Computed values

* CF3C(O)CHC(CF)O* dissociating to CF2C(O)CHC(CF)O* + F* on Al/Cu-terminated η2-CuAl(001) (b < c < a): RPBE//rev-vdW-DF2 activation barrier relative to the adsorbed reactant 0.40 eV
* reaction AlCl3* → AlCl2* + Cl* on Al-terminated RuAl(100) precovered with 2.5 Me-amd per nm², 1.61 nm² cell, Me-amd: N,N'-dimethylacetamidinate: r2SCAN+rVV10//rev-vdW-DF2 (remark: the same calculation in rev-vdW-DF2 missed its lab check on clean surfaces' barriers; the layer rearranges into a higher form than its reference, and a lower one may exist; the barrier may be too high, as the path starts above the reactants' lowest state; the saddle has no imaginary mode on a rigid slab) activation barrier relative to the adsorbed reactant 0.59 eV